crystal, symmetry, case, functional, result
orthorhombic ordered CdSe0.75S0.25, "Pmn21, #31", interstitial H (H(i)), "the study of a defect (r²SCAN, against HSE06's band edges)", mid-gap defect formation energy in the most favourable chemical-potential limit 1.20 eV
monoclinic Ba6Ge2O, "P21/c, #14", interstitial Mg (Mg(i)), "the study of a defect (r²SCAN, against HSE06's band edges)", "mid-gap defect formation energy in the most favourable chemical-potential limit 1.30 eV; formation energy of the interstitial with the Fermi level at midgap, referenced to the pure element 1.01 eV"
CdInPS, R3m, P on S's site, "the study of a defect (r²SCAN+rVV10, against HSE06's band edges)", mid-gap defect formation energy in the most favourable chemical-potential limit 0.59 eV
alpha-platinum dioxide, "P-3m1, #164", N substitutional on O (N(O)), "the study of a defect (r²SCAN+rVV10, against HSE06's band edges)", mid-gap defect formation energy in the most favourable chemical-potential limit 3.04 eV
Ga7AlP8, F-43m, Zn on Al's site, "the study of a defect (r²SCAN, against HSE06's band edges)", mid-gap defect formation energy in the most favourable chemical-potential limit -0.10 eV; mid-gap defect formation energy minimised over sites and allowed chemical potentials -0.10 eV
inverse spinel zinc orthostannate, "Imma, #74", interstitial H (H(i)), "the study of a defect (r²SCAN, against HSE06's band edges)", mid-gap defect formation energy in the most favourable chemical-potential limit 0.03 eV
wurtzite cadmium selenide, "P63mc, #186", interstitial N (N(i)), "the study of a defect (r²SCAN, against HSE06's band edges)", "mid-gap defect formation energy in the most favourable chemical-potential limit 4.49 eV; formation energy of the interstitial with the Fermi level at midgap, referenced to the pure element 3.46 eV"
cubic ordered Hg0.75Zn0.25S, "P-43m, #215", interstitial F (F(i)), "the study of a defect (r²SCAN+rVV10, against HSE06's band edges)", "mid-gap defect formation energy in the most favourable chemical-potential limit 1.56 eV; formation energy of the interstitial with the Fermi level at midgap, referenced to the pure element -1.39 eV"
Sr2Hf3O8, C2/m, interstitial Li, "the study of a defect (r²SCAN, against HSE06's band edges, with one trapped carrier's self-interaction removed)", "mid-gap defect formation energy in the most favourable chemical-potential limit -1.04 eV; formation energy of the interstitial with the Fermi level at midgap, referenced to the pure element -1.53 eV"
In2SnTe, I-42d, Ti on In's site, "the study of a defect (r²SCAN+rVV10, against HSE06's band edges)", mid-gap defect formation energy in the most favourable chemical-potential limit 1.68 eV
tetragonal SnBeP2, "I-42d, #122", Li substitutional on Be (Li(Be)), "the study of a defect (r²SCAN, against HSE06's band edges)", mid-gap defect formation energy in the most favourable chemical-potential limit 0.87 eV
monoclinic In2Cu2SeS3, "C2, #5", P substitutional on S (P(S)), "the study of a defect (r²SCAN, against HSE06's band edges)", mid-gap defect formation energy in the most favourable chemical-potential limit 0.78 eV; mid-gap defect formation energy minimised over sites and allowed chemical potentials 0.78 eV
trigonal HfZnN2, "P3m1, #156", N self-interstitial (N(i)), "the study of a defect (r²SCAN, against HSE06's band edges)", "mid-gap defect formation energy in the most favourable chemical-potential limit 3.44 eV; formation energy of the interstitial with the Fermi level at midgap, referenced to the pure element 2.95 eV"
monoclinic YSb3Se6, "P21/m, #11", Se self-interstitial (Se(i)), "the study of a defect (r²SCAN+rVV10, against HSE06's band edges)", "mid-gap defect formation energy in the most favourable chemical-potential limit 1.11 eV; formation energy of the interstitial with the Fermi level at midgap, referenced to the pure element 0.87 eV"
trigonal Hf2CN4, "P-3m1, #164", Sc substitutional on Hf (Sc(Hf)), "the study of a defect (r²SCAN, against HSE06's band edges, with one trapped carrier's self-interaction removed)", mid-gap defect formation energy in the most favourable chemical-potential limit 0.74 eV
orthorhombic silver thiophosphate, "Pmn21, #31", Pd substitutional on Ag (Pd(Ag)), "the study of a defect (r²SCAN+rVV10, against HSE06's band edges)", mid-gap defect formation energy in the most favourable chemical-potential limit 1.02 eV
monoclinic AlMgLiSe3, "Cm, #8", interstitial H (H(i)), "the study of a defect (r²SCAN, against HSE06's band edges)", mid-gap defect formation energy in the most favourable chemical-potential limit 1.71 eV
Sr4HfO6, R-3c, interstitial P, "the study of a defect (r²SCAN, against HSE06's band edges)", "mid-gap defect formation energy in the most favourable chemical-potential limit 3.00 eV; formation energy of the interstitial with the Fermi level at midgap, referenced to the pure element 2.14 eV"
orthorhombic BeGeN2, "Pna21, #33", interstitial Fe (Fe(i)), "the study of a defect (r²SCAN, against HSE06's band edges)", "mid-gap defect formation energy in the most favourable chemical-potential limit 6.79 eV; formation energy of the interstitial with the Fermi level at midgap, referenced to the pure element 6.69 eV"
cubic ordered Mg0.75Hg0.25S, "P-43m, #215", interstitial Be (Be(i)), "the study of a defect (r²SCAN, against HSE06's band edges, with one trapped carrier's self-interaction removed)", "mid-gap defect formation energy in the most favourable chemical-potential limit 1.04 eV; formation energy of the interstitial with the Fermi level at midgap, referenced to the pure element -0.92 eV"
rhombohedral GeAs2Se4, "R-3m, #166", interstitial Ni (Ni(i)), "the study of a defect (r²SCAN+rVV10, against HSE06's band edges)", "mid-gap defect formation energy in the most favourable chemical-potential limit 1.08 eV; formation energy of the interstitial with the Fermi level at midgap, referenced to the pure element 0.18 eV"
hexagonal Ba3Te2O9, "P63/mmc, #194", Na substitutional on Ba (Na(Ba)), "the study of a defect (r²SCAN, against HSE06's band edges, with one trapped carrier's self-interaction removed)", mid-gap defect formation energy in the most favourable chemical-potential limit 1.42 eV; mid-gap defect formation energy minimised over sites and allowed chemical potentials 1.42 eV
monoclinic GaAgTeS, "Cc, #9", vanadium substitutional on Ga, "the study of a defect (r²SCAN+rVV10, against HSE06's band edges)", mid-gap defect formation energy in the most favourable chemical-potential limit 1.16 eV
Mg2AsN3, Cmc21, interstitial Zn, "the study of a defect (r²SCAN, against HSE06's band edges, with one trapped carrier's self-interaction removed)", "mid-gap defect formation energy in the most favourable chemical-potential limit 3.89 eV; formation energy of the interstitial with the Fermi level at midgap, referenced to the pure element 3.31 eV"